Computed values

According to r²SCAN+rVV10, a free-standing (110) film of 8 cation layers cut from polar orthorhombic (Pca21) Hf0.5Zr0.5O2 (polar axis c, Hf and Zr in alternate planes, with 3 HF taken up on each face per 37 Å² cell) (remark: not checked against measurements) has a polar displacement ratio u_mid/u_bulk (mid-film component along u_bulk) of 93 %, an in-plane polar displacement of cations relative to anions at the film centre (magnitude) of 0.270 Å and a magnitude of the cation off-centring relative to the anions, perpendicular to the surface, at the centre of the film of 0.000 Å.

According to r²SCAN+rVV10, a Pca2_1 HfO2 (010) slab in vacuum (4 cation layers) (polar c direction, relaxed lateral lattice parameters, as-cut area basis, both faces bare) (remark: not checked against measurements) has a polar displacement ratio u_mid/u_bulk (mid-film component along u_bulk) of 112 %, an in-plane polar displacement of cations relative to anions at the film centre (magnitude) of 0.322 Å and a magnitude of the cation off-centring relative to the anions, perpendicular to the surface, at the centre of the film of 0.000 Å.